Simulation summary

According to HSE06, a (001)-oriented InNiO3 surface (No. 62) (7.6 Å thick) (remark: doubtful: it includes the strain energy of another functional's geometry) has a surface formation energy of 1.12 J/m².

At the PBEsol level, Ni4CuRhAl8 (No. 65) shows a volume per atom of 13.6 Å^3/atom.

According to PET-OMat-S (machine-learned potential), MnFe2Ni (No. 166) has an elastic stiffness constant C44 of 80.99 GPa, a Poisson's ratio νH in the Hill approximation of 0.108, a longitudinal sound speed in the polycrystalline material of 4.829 km s⁻¹, a transverse wave speed cT in a polycrystalline solid of 3.202 km s⁻¹ and a Debye temperature derived from elastic moduli of 470.3 K.

At the r2SCAN level, MgZr3Pt2PdAl2 (No. 38) shows an E_form of -0.93 eV/atom.

According to r2SCAN, Zr replacing Mn (ZrMn) in CsCl-type MnPd (substituted fraction x = 1/16) has a D(E) averaged from about 0.4 eV below to about 0.4 eV above EF of 0.512 states/eV per atom, a spin polarization ratio near the Fermi energy of -0.12 %, a total magnetization of the cell of 4.733 μB and a maximum atom-resolved spin moment of 4.337 μB.

According to r2SCAN+D3(BJ), ZrTeSe4 (No. 10) has a unit-cell parameter a of 6.130 Å, a b lattice parameter of 3.856 Å and a length of lattice vector c of 6.811 Å.

At the HSE06 level, Rh replacing Zn (RhZn) (site 3 of 3) in Zn3Mo2O9 (No. 11) (substituted fraction x = 1/6) shows a calculated maximum bandgap in the neighbourhood of the Fermi energy of 3.049 eV, a calculated E_LUMO − E_HOMO of 3.049 eV, a total magnetization of the cell of 1 μB and a maximum atom-resolved spin moment of 0.706 μB.

At the PBEsol+DMFT level, a (11-20)-oriented Co2Ni2InSb surface (No. 187) (6.4 Å thick) (remark: not the ground state) shows a calculated VBM–CBM gap of 0.00 eV.

According to AM05, P replacing N (PN) (site 2 of 5) in Zr5Ti3N8 (No. 123) (x_P = 6.25%) has a D(E) averaged from about 0.4 eV below to about 0.4 eV above EF of 0.403 states/eV per atom.

At the optB88-vdW level, Sc2SbBi (No. 57) shows a D(E) averaged from about 0.4 eV below to about 0.4 eV above EF of 0.289 states/eV per atom.

According to SevenNet-l3i5 (machine-learned potential), SnNi2Se2S (No. 12) has a volume per atom of 19.6 Å^3/atom.

At the r2SCAN+D3(BJ)-ATM level, vanadium(III) oxyfluoride (No. 62) shows a maximum atom-resolved spin moment of 1.699 μB.

According to sX-LDA, a neutral Na-on-Ga antisite in NaIn2GaI4 (P2/m) (32-atom cell) has a calculated maximum bandgap in the neighbourhood of the Fermi energy of 1.802 eV and a calculated E_LUMO − E_HOMO of 1.802 eV.

At the r2SCAN level, the (100) surface of HfPtNiZn (I-4m2) (7.9 Å film) shows a D(E) averaged from about 0.2 eV below to about 0.2 eV above EF of 0.662 states/eV per atom.

According to r2SCAN+SOC, a (100)-oriented Pd5Sn surface (No. 12) (4.1 Å thick) (remark: doubtful: it includes the strain energy of another functional's geometry) has a surface formation energy of 1.67 J/m².

At the TM level, RbFe2Te3 (Cmcm) shows a D(E) averaged from about 0.4 eV below to about 0.4 eV above EF of 0.661 states/eV per atom and a maximum atom-resolved spin moment of 2.432 μB.

At the r2SCAN+rVV10 level, Pt replacing Li (PtLi) in Li2MnBr4 (No. 65) (substituted fraction x = 1/8) shows a substitutional energy of 5.26 eV.

According to r2SCAN, a neutral vacancy on the Mo sublattice (VMo) (next to 8 Mo) in TiNb2Mo3 (No. 35) (24-site supercell) has a D(E) averaged from about 0.4 eV below to about 0.4 eV above EF of 1.030 states/eV per atom.

According to HSE06, SnGeTe2S2 (C2) has a volume per atom of 33.0 Å^3/atom.

At the HSE06 level, a neutral vacancy on the N sublattice (VN) (site 3 of 6) in TaW4MoN6 (No. 156) (48-atom host supercell, chemical potentials taken from the elemental phases) (remark: doubtful: it includes the strain energy of another functional's geometry) shows an E_form of 0.74 eV.

At the HSE06 level, CoNi2Sn4 (No. 12) shows a D(E) averaged from about 0.2 eV below to about 0.2 eV above EF of 0.365 states/eV per atom.

At the r2SCAN level, neutral antisite Cu on the Al sublattice (CuAl) in Au7CuAl2 (No. 139) (30-atom host supercell, chemical potentials taken from the elemental phases) shows an E_form of 1.15 eV.

According to PBEsol, a neutral C interstitial in TiMnAl2 (P4/mmm) (32-atom cell) has a D(E) averaged from about 0.4 eV below to about 0.4 eV above EF of 0.714 states/eV per atom, a spin polarization ratio near the Fermi energy of -17.79 %, a total magnetization of the cell of 17.66 μB and a maximum atom-resolved spin moment of 2.195 μB.

At the r2SCAN level, Mn substituting for Cu (site 3 of 6) in Pt2NiCu5 (P-4m2) (5% Mn) shows a D(E) averaged from about 0.4 eV below to about 0.4 eV above EF of 0.557 states/eV per atom, a spin polarization ratio near the Fermi energy of -31.56 %, a total magnetization of the cell of 8.206 μB and a maximum atom-resolved spin moment of 4.052 μB.